Computed values

* the aqueous cleavage of the Si-C bond of SiF3-CH=CH2 (a cluster model of a low-k film, as made or after a plasma) by water, 3 further explicit waters, in pure water, associative path: ωB97M-V/SMD//B3LYP-D4 (remark: this method missed its lab check) Gibbs free energy of activation ΔG‡ at 25 °C for the greatest climb from the reactants or any previously reached minimum 117.8 kJ/mol, log10 of the per-bond transition state theory rate in s⁻¹ at 25 °C in pure H2O -7.8
* single interstitial Ag atom in a-Ta2O5, q = +2, midgap Fermi level, mean over the most stable site in each supercell: DD-PBE0 on r2SCAN geometries (remark: not checked against measurements; a learned potential made the glass) solution energy relative to an isolated Ag atom -0.93 eV
* C2H5 on (CH3)3CN-precovered Mo(110) (2.9 (CH3)3CN/nm²), supercell area of 1.75 nm²: rev-vdW-DF2 (remark: this method missed its lab check on clean surfaces) formation energy with CH4(g) and H2(g) as reference states 0.71 eV
* amorphous Ga-Zn oxide (Ga:Zn = 2:1), O atom (bonded to 2 Ga and 1 Zn; 3.73 Å from the defect) at an O vacancy holding two H (charge 0; as two H on metals; the missing O was bonded to 2 Ga and 1 Zn; nearest metals Ga at 1.7 Å, Ga at 1.9 Å, Zn at 2.0 Å, Zn at 3.0 Å and Ga at 3.1 Å): HSE06 on r2SCAN geometries (remark: such values missed their lab check; a learned potential made the glass) ¹⁷O quadrupolar coupling constant C_Q 5.45 MHz
* gas-phase reaction Mo(CO)5 + SiH3NHSiH3 → MoH(N(SiH3)2)(CO)5, second reactant: a molecular model of an imide bridge; surface modeled: silicon nitride: ωB97M-V//ωB97X-D3(BJ) (remark: not checked against measurements; the path may end in a higher isomer of the product) 298 K reaction enthalpy 10.1 kJ/mol, ΔG_rxn (100 °C, 1 bar) 76.3 kJ/mol, ΔG_rxn (200 °C, 1 bar) 93.8 kJ/mol, ΔG_rxn (300 °C, 1 bar) 111.0 kJ/mol, ΔG_rxn (400 °C, 1 bar) 128.0 kJ/mol
* amorphous In-Zn oxide (In:Zn = 2:1), In atom (bonded to 5 O and 1 H; to 6 O without the defect; 2.40 Å from the defect) at an O vacancy holding two H (charge 0; as two H on metals; the missing O was bonded to 4 In; nearest metals In at 1.7 Å, In at 2.4 Å, In at 2.4 Å, In at 2.8 Å and Zn at 3.7 Å): r2SCAN (remark: such values missed their lab check, which had only other elements; a learned potential made the glass; includes a lasting rearrangement of the glass) ¹¹⁵In NQCC (C_Q) -87 MHz, EFG asymmetry parameter η 0.64
* GaAs (F-43m, cubic), Ga-site Ge at a perfect 60° dislocation with Ga core, Burgers vector 1/2⟨110⟩, line along ⟨110⟩, glide plane (111), core structure: glide set, with a 5/7 ring and a single period, one defect per 16.0 Å of line: HSE06 on r2SCAN geometries (remark: the same calculation in r2SCAN missed its lab check in Si; includes the potential of a charged line, which depends on the cell) segregation energy from the bulk (charge state +1) to the dislocation core (charge state -1), Fermi level at mid-gap, sign chosen so that positive means attraction 0.63 eV, E_b to the dislocation (q = +1, E_b > 0 attractive) 0.28 eV
* P substituting for Al at the Σ5 (210)[001] symmetric tilt grain boundary in CsCl-type NiAl, 2.73 solute atoms per nm²: PBEsol + Landauer transport (remark: the same calculation in r2SCAN missed its lab check on pure metals' clean boundaries; may not be converged) ΔRA relative to the clean boundary 0.033 fΩ m², Sharvin-corrected specific resistance 0.816 fΩ m², mean electron reflection probability 45.5 %, Landauer G/A 0.5573 ×10¹⁵ S/m²
* the aqueous cleavage of the Si-O bond of Si(CH3)(OH)2-OH (a cluster model of a low-k organosilicate) by acid hydrolysis with H3O⁺, 3 further explicit waters, etchant at 1 mol/L, associative path: ωB97M-V/SMD//B3LYP-D4 (remark: this method missed its lab check; in ωB97M-V/SMD it lies below a neighboring minimum, so is no barrier from that side; probably too high, as the hydronium must stay beside the bond) G(TS1) − G(separated reactants) for Si–O bond formation with H transfer at 25 °C 71.7 kJ/mol, ΔG(separated reactants → TS2) for Si–O bond cleavage with transfer of hydrogen at 25 °C 68.8 kJ/mol
* the reaction Cu(hfac)(vtms)* → Cu(CF3C(O)CC(CF3)O)(vtms)* + H* on Al-terminated θ-CuAl2(001) precovered with 13.7 H per nm², 1.83 nm² cell, hfac: hexafluoroacetylacetonate, vtms: vinyltrimethylsilane, SiC5H12: rev-vdW-DF2 (remark: this method missed its lab check on clean surfaces' barriers; the barrier may be far too high, as the path may not begin at the reactant's lowest pose; the surface itself rearranges; the layer rearranges into a higher form than its reference, and a lower one may exist; may include a further rebuilding of the surface; the clean surface was searched harder than the layer; it binds differently on the clean surface) ΔE_a,app (covered − clean), with gas-phase reference states 2.12 eV
* bare (110) face of W, one impact of a neutral 5 eV F atom, normal incidence, impact line 0.87 Å from a top W atom and 0.84 Å from another W atom 2.1 Å below the top, slab at 0 K, at peak force on the projectile: PBEsol on r2SCAN geometries (remark: not checked against measurements; one trajectory, not a mean) P.E. w.r.t. the resting slab and a non-interacting projectile 1.88 eV
* amorphous In-Zn-O with In:Zn = 5:1, O atom (bonded to 4 In and 1 Zn at 2.05 to 2.37 Å), defect-free quenched configuration #4: r2SCAN (remark: such values missed their lab check; a learned potential made the glass; the sign means little, as η is near 1) ¹⁷O quadrupolar coupling constant C_Q -1.77 MHz, EFG asymmetry parameter η 0.94
* HfZrO4 (Pc), C on O's site next to Sc on Hf's site, an ordered alloy, in its lowest form at each charge: HSE06 (remark: the spin is unsure; not checked against measurements) lowest eigenvalue of the elastic dipole tensor in charge state +1, with the Fermi level at the VBM (positive for lattice expansion) -0.3 eV, intermediate principal value of the elastic dipole tensor (positive = expansive) for charge state +1, Fermi level at the VBM 6.5 eV, largest principal elastic dipole component, q = +1, Fermi level referenced to and set at the VBM (positive sign for lattice dilation) 8.3 eV
* O diffusion into the Ti(0001) surface, 1.9 O atoms per nm², from the lowest-energy adsorption site to the lowest-energy subsurface site at depth ≤ 2.15 Å: rev-vdW-DF2 + harmonic transition-state theory (remark: this method missed its lab check; magnetic, but relaxed without spin) common logarithm of the first-order rate constant (s⁻¹) at 200 °C -4.1, common logarithm of the first-order rate constant (s⁻¹) at 300 °C -1.1, common logarithm of the first-order rate constant (s⁻¹) at 400 °C 1.0
* ceria (CeO2), missing oxygen atom (VO), M_tot = 1 μ_B at q = +1, M_tot = 2 μ_B at q = 0: r2SCAN (remark: such energies were too low in their lab check) optical ionization energy (vertical) for electron detrapping from charge 0 0.23 eV, vertical emission energy for recombination of a valence band hole with the defect in charge state 0 2.00 eV
* gaseous GaH(OtBu), name: (tert-butoxo)hydridogallium: binary-encounter-Bethe (BEB) theory on G0W0 levels//ωB97X-D3(BJ) (remark: not checked against measurements) electron-impact TICS at 50 eV 16.1 Å², electron-impact TICS at 70 eV 17.1 Å², electron-impact TICS at 100 eV 16.7 Å², electron-impact TICS at 200 eV 13.5 Å², electron-impact TICS at 500 eV 8.21 Å², electron-impact TICS at 1000 eV 5.09 Å²
* reaction AlH(Me-amd)* → Al(Me-amd)* + H* on Cu(111), Me-amd: N,N'-dimethylacetamidinate: rev-vdW-DF2 (remark: this method puts whole depositions too far uphill) Δ_rE for separately adsorbed species -0.08 eV
* ordered Ga0.5Al0.5Sb (P-4m2, tetragonal), cobalt substitutional on gallium (CoGa), chemically ordered alloy: r2SCAN+rVV10 with HSE06 band edges (remark: this method missed its lab check) highest stable charge state 0.00 e, lowest stable defect charge state -1 e
* interstitial O near the interface of amorphous Al2O3 on amorphous SiO2, 5.6 Å into the amorphous SiO2 from interface 1, bonded to 1 O + 1 Si at charge +1, bonded to 2 Si at charge -2: TASK (remark: one site in one model; shallow levels aren't counted) equilibrium trap charge state with E_F at E_v of a-Al2O3 0.00 e, thermodynamically stable charge state for E_F at the a-Al2O3 CBM -2 e
* single adatom of Co on Ru(0001) with one quarter of its top-layer sites taken by Ag: r2SCAN+rVV10 (remark: not checked against measurements; the slab's magnetism may be an artefact; the added element's arrangement is assumed) minimum activation energy for surface diffusion by hopping 0.750 eV
* zinc-blende BAs, scandium substitutional on boron (ScB), charge 0, atom: B with 4 As at 2.04 to 2.11 Å and 1 Sc at 2.67 Å, 2.7 Å from the defect: PBEsol ΔSCF on r2SCAN geometries (remark: such values missed their lab check, which had only other elements; one k-point can split like atoms by about 0.3 eV) B 1s core-level shift (CLS) referenced to the ideal bulk crystal 0.21 eV
* Ta2C (P-3m1, trigonal), oxygen interstitial defect (O_i), a further low-energy site, O surrounded by 6 Ta and 2 C, offset 2.17 Å from the closest undisplaced Ta position: r2SCAN (remark: not checked against measurements) E − E_ref (no ZPE, ref. = most stable site in r2SCAN, with O adjacent to 4 Ta) 0.09 eV
* NbSi2 (P6222), Ge on Si's site: optB86b-vdW on r2SCAN geometries (remark: not checked against measurements) solution energy of Ge relative to bulk Ge and bulk Si 0.35 eV
* amorphous In-Ga-Zn oxide (In:Ga:Zn = 1:3:6), Zn atom (bonded to 4 O; 3.19 Å from the defect) at interstitial H (charge -1; as H on metal; nearest metals Zn at 1.6 Å, Zn at 1.7 Å, Zn at 2.9 Å, Zn at 3.1 Å and Zn at 3.2 Å): LAK on r2SCAN geometries (remark: such values missed their lab check; a learned potential made the glass; usually not the lowest form at this charge; includes a lasting rearrangement of the glass; the sign means little, as η is near 1) C_Q (e²qQ/h) of ⁶⁷Zn -17.6 MHz
* RuO2(110)-supported Mn_6 cluster (bare support), lowest in energy among the flat-lying isomers: PBEsol (remark: the slab's magnetism may be an artefact) shortest Mn-Mn bond length in the cluster 2.24 angstrom, d_min to surface O 1.79 angstrom, Q_Bader of the cluster 4.35 e, Σm_Hirshfeld over the cluster atoms (spin only) 1.7 Bohr magnetons, E_adh (vs. isolated cluster at its as-adsorbed geometry, positive if bound) 17.15 eV
* surface reaction Al(CH3)2Cl* → Al(CH3)2* + Cl* over Al3Sc(111) (Al/Sc termination) at a Me-amd coverage of 2.5 per nm², 2.03 nm² cell, Me-amd: N,N'-dimethylacetamidinate: rev-vdW-DF2 (remark: this method missed its lab check on clean surfaces' barriers) barrier height from the adsorbed reactant to the transition state 0.29 eV, transition-state energy referenced to the vapor-phase reactant -0.91 eV
* gas-phase reaction YCl3(py) → YCl3 + pyridine, py: pyridine: a collision-limit estimate on PBE0-D3(BJ) (remark: not checked against measurements) upper-limit estimate of log10(k_∞ / s⁻¹) at T = 200 °C 0.8
* AlN, magnesium–magnesium complex (MgAl–MgAl), charge-state-specific ground-state geometry: r2SCAN (remark: one charge would lose its carrier to a band; not checked against measurements) trap level E_t − E_v (+/0) -0.13 eV, rate of change with pressure of E_T − E_V for the (+1/0) level -3 meV/GPa, d[E_C − ε(+1/0)]/dP 45 meV/GPa
* freestanding rutile-type SnO2 (P42/mnm) nanosheet with (110) faces and a thickness of 6 cation layers, 2×1 in-plane supercell, bare slab, 2 Al replacing Sn plus 1 O vacancy in a 43 Å² cell, dopants in the film's middle layers: PBEsol on r2SCAN+rVV10 geometries (remark: not checked against measurements) solution energy (taking up corundum and giving off rutile SnO2) 0.969 eV per Al, size of the change in the vacuum-level discontinuity caused by doping 0.08 eV
* transition state in the aqueous cleavage of the Ge-Si bond of Ge(OH)-Si at a corner of a ten-atom cage cut from silicon and capped with H, as on a (111) face, with Si elsewhere (a cluster model of SiGe) by HF, 3 further explicit waters, etchant at 1 mol/L, direct path with no adduct; at this point: Ge-F forms, Ge-Si breaks and 4 H transfers: ωB97M-V/SMD//B3LYP-D4 WBI of the Ge–Si bond to the leaving group 0.04, IAO partial charge of the central Ge 0.88 e, q_IAO(leaving Si) -0.24 e, bond order (Wiberg) of the nascent Ge–F bond 0.60
* amorphous InGaZnO4 with 6.9 OH per nm², band of the Zn-O stretch of O bonded to Ga and Zn (mixed with the Ga-O stretch of O bonded to Ga and Zn; one mode per cell) at the reacting site after the step O-H* + O-ZnEt* → (O)2Zn* + C2H6 (earlier: ZnEt2 binds at O-H and loses Et as C2H6), 1.2 nm² cell: PBEsol (remark: such values missed their lab check in r2SCAN+rVV10; one small patch, and a learned potential made the glass; the product may have lower forms) harmonic frequency 636 cm^-1
* bare α-quartz SiO2(0001), closed by siloxane bridges, etch step (*O)2SiF2 + HF(g) + NH3(g) → (*O)SiF3 + *OH + NH3(g) (HF breaking the Si-O back bond, with NH3 as the proton's relay; once the site has reacted with 2 HF), 1.44 nm² cell: r2SCAN+rVV10 change in outward dipole moment per cell after the reaction step and removal of any gaseous product, relative to the surface before the step 0.10 e Å